When the reaction IrCp(CO)2* + O* → IrCp(CO)* + CO2* on Ir(111) is calculated with harmonic transition-state theory on rev-vdW-DF2 (remark: this method missed its lab check on barriers; only an estimate, as no saddle converged), the log10 of the forward rate constant in s⁻¹ (200 °C, per site at unit coverages) is 4.7, the log10 of the forward rate constant in s⁻¹ (300 °C, per site at unit coverages) is 6.3 and the log10 of the forward rate constant in s⁻¹ (400 °C, per site at unit coverages) is 7.4.
When the dissociation of adsorbed BH3 into adsorbed BH2 and H on Ru(0001) is calculated with harmonic transition-state theory on rev-vdW-DF2 (remark: this method missed its lab check on barriers), the log10 of the forward rate constant in s⁻¹ (200 °C) is 11.0, the log10 of the forward rate constant in s⁻¹ (300 °C) is 11.5, the log10 of the forward rate constant in s⁻¹ (400 °C) is 11.8, the log10 of the backward rate constant in s⁻¹ (300 °C, per site at unit coverages) is 11.4 and the log10 of the reaction probability per collision from the gas (300 °C) is 0.0.
We ran harmonic transition-state theory on RPBE//rev-vdW-DF2 on Si(CH3)(CHCH2)(ads) → SiCH3(ads) + CH2CH(ads) on Al-terminated theta-CuAl2(001) and found that its log10 of the forward rate constant in s⁻¹ (200 °C) is 2.4, its log10 of the forward rate constant in s⁻¹ (300 °C) is 4.3, its log10 of the forward rate constant in s⁻¹ (400 °C) is 5.6 and its log10 of the backward rate constant in s⁻¹ (300 °C, per site at unit coverages) is 1.5.
When the fragmentation of surface-bound SiCl2N(C(CH3)(NCH(CH3)2))(CH(CH3)2) into the adsorbates N,N'-diisopropylacetamidinate and SiCl2 on the nickel/silicon-terminated (111) face of NiSi (iPr-amd: N,N'-diisopropylacetamidinate) is calculated with harmonic transition-state theory on optB88-vdW//rev-vdW-DF2 (remark: the same calculation in rev-vdW-DF2 missed its lab check on barriers), the log10 of the forward rate constant in s⁻¹ (200 °C) is 2.1, the log10 of the forward rate constant in s⁻¹ (300 °C) is 4.0, the log10 of the forward rate constant in s⁻¹ (400 °C) is 5.2 and the log10 of the backward rate constant in s⁻¹ (300 °C, per site at unit coverages) is -1.7.
When conversion of the ring species cyclo[C(CH2CH3)CH2CH2CH2CH2]* to cyclo[C(CH2CH3)CH2CH2CH2CH]* with release of H* onto Mo(110) is calculated with harmonic transition-state theory on r2SCAN+rVV10//rev-vdW-DF2 (remark: the same calculation in rev-vdW-DF2 missed its lab check on barriers), the log10 of the forward rate constant in s⁻¹ (200 °C) is 12.2, the log10 of the forward rate constant in s⁻¹ (300 °C) is 12.4, the log10 of the forward rate constant in s⁻¹ (400 °C) is 12.5 and the log10 of the backward rate constant in s⁻¹ (300 °C, per site at unit coverages) is 3.6.
We ran harmonic transition-state theory on rev-vdW-DF2 on scission of surface-bound CH3NH into surface-bound CH3 and NH on the Al/Rh termination of RhAl(110) (remark: this method missed its lab check on barriers) and found that its log10 of the forward rate constant in s⁻¹ (200 °C) is -3.3, its log10 of the forward rate constant in s⁻¹ (300 °C) is -0.4, its log10 of the forward rate constant in s⁻¹ (400 °C) is 1.6 and its log10 of the backward rate constant in s⁻¹ (300 °C, per site at unit coverages) is -2.9.
When Cl elimination from adsorbed cyclo[CH(SiCl)CHCHCHCH] to adsorbed cyclo[CH(Si)CHCHCHCH] plus adsorbed Cl on the Si-terminated NbSi2(10-12) surface is calculated with harmonic transition-state theory on RPBE//rev-vdW-DF2 (remark: the barrier may be too low, as DFT didn't follow the whole path), the log10 of the forward rate constant in s⁻¹ (200 °C) is 8.5, the log10 of the forward rate constant in s⁻¹ (300 °C) is 9.1, the log10 of the forward rate constant in s⁻¹ (400 °C) is 9.5 and the log10 of the backward rate constant in s⁻¹ (300 °C, per site at unit coverages) is 3.7.
We ran harmonic transition-state theory on rev-vdW-DF2 on the reaction Mo(N(CH3)2)3(NH3)* → Mo(N(CH3)2)2(NH3)* + N(CH3)2* on Mo/N-terminated β-Mo2N(001) (remark: this method missed its lab check on barriers) and found that its log10 of the forward rate constant in s⁻¹ (200 °C) is 11.5, its log10 of the forward rate constant in s⁻¹ (300 °C) is 11.7, its log10 of the forward rate constant in s⁻¹ (400 °C) is 11.9 and its log10 of the backward rate constant in s⁻¹ (300 °C, per site at unit coverages) is 3.4.
When the reaction CCCC* → CCC* + C* on Al-terminated γ-TiAl(110) is calculated with harmonic transition-state theory on rev-vdW-DF2 (remark: this method missed its lab check on barriers; the surface itself rearranges), the log10 of the forward rate constant in s⁻¹ (200 °C) is 3.7, the log10 of the forward rate constant in s⁻¹ (300 °C) is 5.4, the log10 of the forward rate constant in s⁻¹ (400 °C) is 6.6 and the log10 of the backward rate constant in s⁻¹ (300 °C, per site at unit coverages) is -0.8.
When the reaction Al(CH3)F* → Al(CH3)* + F* on Al/Ir-terminated IrAl(110) is calculated with harmonic transition-state theory on RPBE//rev-vdW-DF2, the log10 of the forward rate constant in s⁻¹ (200 °C) is 4.7, the log10 of the forward rate constant in s⁻¹ (300 °C) is 6.2, the log10 of the forward rate constant in s⁻¹ (400 °C) is 7.3 and the log10 of the backward rate constant in s⁻¹ (300 °C, per site at unit coverages) is 11.4.
When the elementary step CHCHCHCHCHC* → CHCCHCHCHC* + H* on the Ru/Si-terminated (110) surface of RuSi in the CsCl structure type is calculated with harmonic transition-state theory on rev-vdW-DF2 (remark: this method missed its lab check on barriers; the barrier may be too low, as DFT didn't follow the whole path), the log10 of the forward rate constant in s⁻¹ (200 °C) is 4.9, the log10 of the forward rate constant in s⁻¹ (300 °C) is 6.4, the log10 of the forward rate constant in s⁻¹ (400 °C) is 7.5 and the log10 of the backward rate constant in s⁻¹ (300 °C, per site at unit coverages) is 5.7.
When the elementary step CH3C(C)CH* → CH3CCH* + C* on CoAl(110) with mixed Al/Co termination is calculated with harmonic transition-state theory on optB88-vdW//rev-vdW-DF2 (remark: the same calculation in rev-vdW-DF2 missed its lab check on barriers), the log10 of the forward rate constant in s⁻¹ (200 °C) is 5.3, the log10 of the forward rate constant in s⁻¹ (300 °C) is 6.6, the log10 of the forward rate constant in s⁻¹ (400 °C) is 7.5 and the log10 of the backward rate constant in s⁻¹ (300 °C, per site at unit coverages) is 2.5.
When conversion of the ring species cyclo[CH2CH2CHCHCH2CHCHCH]* to cyclo[CH2CHCHCHCH2CHCHCH]* with release of H* onto Rh(111) is calculated with harmonic transition-state theory on RPBE//rev-vdW-DF2, the log10 of the forward rate constant in s⁻¹ (200 °C) is 8.4, the log10 of the forward rate constant in s⁻¹ (300 °C) is 9.2, the log10 of the forward rate constant in s⁻¹ (400 °C) is 9.8 and the log10 of the backward rate constant in s⁻¹ (300 °C, per site at unit coverages) is 6.1.
When CH3CH2CH3* → CH3CH2CH2* + H* on the Si-terminated C54-TiSi2(111) surface is calculated with harmonic transition-state theory on optB88-vdW//rev-vdW-DF2 (remark: the same calculation in rev-vdW-DF2 missed its lab check on barriers), the log10 of the forward rate constant in s⁻¹ (200 °C) is -3.1, the log10 of the forward rate constant in s⁻¹ (300 °C) is -0.5, the log10 of the forward rate constant in s⁻¹ (400 °C) is 1.3, the log10 of the backward rate constant in s⁻¹ (300 °C, per site at unit coverages) is 1.8 and the log10 of the reaction probability per collision from the gas (300 °C) is -12.5.
When Ta(CH3O)N* + CH3OH* formation from Ta(CH3OH)(CH3O)N* on the (10-11) plane of ε-TaN with a terminating N layer is calculated with harmonic transition-state theory on rev-vdW-DF2 (remark: this method missed its lab check on barriers; the barrier may be far too high, as the path may not begin at the reactant's lowest pose), the log10 of the forward rate constant in s⁻¹ (200 °C) is 7.3, the log10 of the forward rate constant in s⁻¹ (300 °C) is 8.6, the log10 of the forward rate constant in s⁻¹ (400 °C) is 9.5 and the log10 of the backward rate constant in s⁻¹ (300 °C, per site at unit coverages) is 6.0.
We ran harmonic transition-state theory on rev-vdW-DF2 on the surface reaction CH3NCH2(a) → CH3NCH(a) + H(a) on the Si termination of hexagonal MoSi2(10-11) (remark: this method missed its lab check on barriers) and found that its log10 of the forward rate constant in s⁻¹ (200 °C) is 4.3, its log10 of the forward rate constant in s⁻¹ (300 °C) is 5.9, its log10 of the forward rate constant in s⁻¹ (400 °C) is 7.0, its log10 of the backward rate constant in s⁻¹ (300 °C, per site at unit coverages) is 3.5 and its log10 of the reaction probability per collision from the gas (300 °C) is 0.0.